DFT results

cubic LiCl (lithium chloride) (Fm-3m), at 3 GPa | r2SCAN+D3(BJ) (remark: doubtful) | hole effective mass (harmonic mean over directions): 1.218 mₑ